Calculated properties

| Compound | Symmetry | Case | Functional | Remark | Result |
|---|---|---|---|---|---|
| single H_ad on bare, dimerized Si(100) (buckled, p(2×2)) | - | - | r2SCAN+rVV10 | - | adatom–Si bond length (shortest) at the lowest-barrier diffusion transition state 1.81 Å; saddle-point height over the outermost atom of the clean surface, lowest-energy hopping path 0.85 Å; Hirshfeld spin moment (absolute value) of the diffusing adatom at the top of the lowest hopping barrier 0.00 μ_B |
| amorphous HfO$_2$ film surface with an areal OH density of 6.7/nm² | - | reaction Hf(OtBu)4 → Hf(OtBu)3* + OtBu* (Hf(OtBu)4 = tetrakis(tert-butoxo)hafnium), 2.39 nm² cell | rev-vdW-DF2//r2SCAN+rVV10 | not checked against measurements; one patch of a glass that a learned potential made | ΔE$_r$ for forming the adsorbed products from the non-interacting reactants, with the surface annealed -1.23 eV |
| lone manganese adatom on monolayer WSe$_2$ | - | - | rev-vdW-DF2 | the same calculation in r2SCAN+rVV10 missed its lab check on barriers | adatom migration barrier for hopping in the most favorable direction 0.092 eV |
| homogeneous gas reaction WOF$_4$ + H$_2$ → WH(OH)F$_4$ (addition route) | - | - | PW6B95-D3(BJ)//ωB97X-D3(BJ) | not checked against measurements | ΔH$_{rxn}$ at 298 K 105.9 kJ/mol |
| decomposition of chemisorbed or physisorbed CH$_3$Br to surface-bound CH$_3$ and Br on Al/Sc-terminated Al$_3$Sc(111) | - | - | optB88-vdW//rev-vdW-DF2 | not checked against measurements | Δ$_r$E for separately adsorbed species -1.69 eV |
| NTa | P$\bar{6}$m2, hexagonal | H in an interstitial position, under 1 bar of H2, if no compound forms | PBEsol on rescaled r2SCAN geometries | not checked against measurements | log₁₀ c$_{eq}$ (dissolved H atoms per host atom, T = 100 °C) -16.7; log₁₀ c$_{eq}$ (dissolved H atoms per host atom, T = 400 °C) -11.0; log₁₀ c$_{eq}$ (dissolved H atoms per host atom, T = 800 °C) -8.4 |
| atomic F adsorbed on amorphous SiO2 with 4.1 OH per nm² | - | coverage 0.69 per nm² | r2SCAN+rVV10 | one small patch, and a learned potential made the glass; the surface is metastable, as it has a lower form; a bond of the surface opens | net charge of the adsorbed species by Bader partitioning -0.87 e; vacuum energy level shift on adsorption -0.42 eV; magnitude of the net Hirshfeld spin moment on the adsorbate 0.00 μ_B |
| saddle point of the gas-phase HCl + SiF(OSiH$_3$)$_3$ → HF + SiCl(OSiH$_3$)$_3$ reaction | - | singlet path; second reactant: a molecular model of a fluoride; surface modeled: silica | ωB97X-D3(BJ) | - | modulus of the imaginary frequency ω‡ 262 1/cm; Σq_Hirshfeld (atoms of reactant 1) 0.01 e |
| a-InGaZnO$_4$ (low density, 5.53 g/cc) | - | O atom (bonded to 2 Ga and 1 Zn; 3.86 Å from the defect) at an O vacancy holding two H (charge +2; as one H on metal and a hydroxyl; the missing O was bonded to 1 In, 1 Ga and 1 Zn; nearest metals Zn at 1.9 Å, In at 2.1 Å, Ga at 2.7 Å, Zn at 3.4 Å and Zn at 3.4 Å) | DFT-r2SCAN | not checked against measurements; a learned potential made the glass; without the cell's charged background, about 0.2 eV higher per unit of positive charge; with the core hole its sign may differ | O 1s binding energy shift without final-state effects, relative to the O average in the defect-free film 0.23 eV; ΔE$_B$(O 1s, initial state) with respect to the same site in the defect-free cell 0.01 eV |
| one additional N atom incorporated in an amorphous Ta$_2$N matrix | - | mean over cells, no tunneling | PBEsol + harmonic transition-state theory on rescaled r2SCAN geometries and vibrations | not checked against measurements; exchange with the host's own atoms wasn't searched, and may be easier; for H in metallic glasses such barriers are mostly above the measured ones; a learned potential made the glass; may be off by several orders of magnitude | diffusion coefficient at 25 °C as log₁₀(D/(m²/s)) -42.0; diffusion coefficient at 100 °C as log₁₀(D/(m²/s)) -34.9; diffusion coefficient at 400 °C as log₁₀(D/(m²/s)) -22.2 |
| the gas-phase reaction Ni(dmap)2 → Ni(CH3NCH2CH(CH3)O)(dmap) + CH3 | - | dmap: 1-dimethylamino-2-propoxide | optB88-vdW//PBE0-D3(BJ) | not checked against measurements; a ground state's spin is unsure | enthalpy of reaction at 298 K 244.9 kJ/mol |
| NH$_3$ adsorption on the pristine TiN(111) slab with Ti termination | - | coverage 1.08 per nm², intact | rev-vdW-DF2 | - | shortest adsorbate–surface N–Ti distance 2.25 Å |
| amorphous indium-gallium oxide (1:1 In:Ga) | - | O atom (neighbours Ga at 1.85 Å (which has 5 O), In at 2.02 Å (6 O), In at 2.22 Å (6 O)), defect-free, quenched sample 2, 1 eV broadening, energy scale calibrated to ZnO's measured peak | LAK with a full core hole on r2SCAN geometries | such values missed their lab check; a learned potential made the glass | photon energy of the 5th of 5 absorption maxima at the oxygen K edge 546.3 eV |
| Cu substituting for one Si atom in the outermost atomic layer of Si-terminated PtSi(011) | - | axes b < a < c | rev-vdW-DF2 | this method missed its lab check on pure metals | substitution energy E$_{sub}$ (Cu on the Si site, elemental solid reference states) 0.62 eV; seg. energy (ref. like site at depth 5.1 Å, negative favors this site) 0.08 eV |
| diamond (C) | - | substitutional Al complexed with substitutional As, in its lowest form at each charge | DFT-HSE06 | the pair may not be bound | relaxation volume of the defect with charge +1, electron chemical potential at the VBM 18.5 Å^3; relaxation volume ΔV$_{rel}$ of the +1 charge state, Fermi energy at the conduction band edge 19.4 Å^3; rate of change of the formation energy with equibiaxial tensile strain in (001), charge +1, Fermi level at the top of the valence band -957 meV/%; minimum ∂E$_{form}$/∂ε over orientations, uniaxial tension along [110] with lateral relaxation, charge state +1, Fermi level at E$_v$ -593 meV/%; maximum strain derivative of the defect formation energy over orientations, uniaxial tension along [110], charge state +1, Fermi level at the VBM -355 meV/% |
| clean Si(001)-(2×1) surface with As as the topmost atomic layer | - | neutral P atom on Si's site, 2.36 nm² cell | r2SCAN+rVV10 | - | avg. P-host bond length (P in atomic layer 2) 2.43 Å; mean length of the P atom's bonds to the host (in the third atomic layer (between the dimer rows)) 2.39 Å; mean length of the P atom's bonds to the host (in the third atomic layer (under a dimer row)) 2.29 Å; mean length of the P atom's bonds to the host (in the fourth atomic layer (between the dimer rows)) 2.38 Å; mean length of the P atom's bonds to the host (in the fourth atomic layer (under a dimer row)) 2.31 Å; average P–host bond length for P in the sixth atomic layer 2.35 Å |
| gas-phase dissociative ionization e⁻ + BMe(OtBu) → BMe⁺ + OtBu + 2 e⁻ | - | - | PBE0-D3(BJ)//ωB97X-D3(BJ) | not checked against measurements | thermochemical reaction threshold ΔE(0 K) 13.42 eV |
| Cu on the Ru sublattice at the Σ7 (321)[$\bar{1}$11] symmetric tilt GB of CsCl-ordered RuAl | - | one solute atom per 1.00 nm² | DFT-r2SCAN | not checked against measurements; the host has moments that may be an artifact | solute-induced change in the work of separation per solute atom in the Rice-Wang model, lowest-energy site on either fracture surface (negative = embrittling) -0.23 eV; change in work of separation per unit area (solute at its most stable site on either fracture surface) -0.04 J/m²; E$_{seg}$^FS (substitutional in bulk RuAl → lowest-energy site on either fracture surface, negative = bound) -0.80 eV |
| gaseous OsH4⁺ | - | doublet, cation of: osmium tetrahydride | ωB97X-D3(BJ) | - | distance from the osmium centre to a ligand hydrogen atom 1.561 Å; θ$_{min}$(H–Os–H) 59 degrees; widest angle at osmium between two Os–H bonds 99 degrees |
| the gas-phase reaction YCp3(CO) → YCp3 + CO | - | - | ωB97M(2)//PBE0-D3(BJ) | not checked against measurements | ΔH$_{diss}$(298 K) of the bond 43.0 kJ/mol |
| six-coordinated surface site of ScF$_3$(100) | - | reaction Sc(CH3)3* → Sc vacancy + Sc(CH3)3(g) at a top Sc atom (originally bonded to 6 F), 1.62 nm² cell | r2SCAN+rVV10 | not checked against measurements; includes a rearrangement of the surface; the vacancy's form may be peculiar to r2SCAN+rVV10 | desorption energy of the etching product 4.01 eV |
| aqueous [Ge(C2H2O3)(OH)2(H2O)] | - | trigonal bipyramidal, singlet, ligand bound by 1 alcohol O and 1 carboxyl O; ligand, in any protonation state: glycolate | ωB97M-V/SMD//B3LYP-D4 with no outer waters | - | q$_{IAO}$(Ge) 1.75 e; intrinsic atomic orbital charge on the glycolate ligand -1.09 e; average IAO charge per hydroxide ligand -0.45 e; net IAO charge on the coordinated water molecule 0.24 e; maximum hydrogen IAO charge 0.453 e |
| Ge$_2$LuNi$_2$ | I4/mmm, tetragonal | r2SCAN structure | DFT-r2SCAN | - | G/A (ballistic) across (001) 0.774 ×10¹⁵ S/m²; G/A (ballistic) across (100) 0.643 ×10¹⁵ S/m²; G/A (ballistic) across (110) 0.622 ×10¹⁵ S/m²; G/A (ballistic) across (101) 0.685 ×10¹⁵ S/m²; G/A (ballistic) across (111) 0.646 ×10¹⁵ S/m² |
| ferroelectric LiNbO$_3$ | R3c, rhombohedral | Ti at the Li position | DD-RSH-CAM | this method missed its lab check on levels | zero-phonon line (ZPL) for hole capture at q = +2 4.21 eV; lattice reorganization energy λ (h⁺ capture, initial q = +2) 1.27 eV; mean phonon energy ħω for hole capture at q = +2 79 meV; lower bound on the electron–phonon coupling strength (Huang–Rhys S) for hole capture at defect charge +2 16.2; classical hole capture barrier (q = +2) 1.69 eV; PL band maximum ħω_max for radiative capture of a VBM hole in charge state +2 2.94 eV |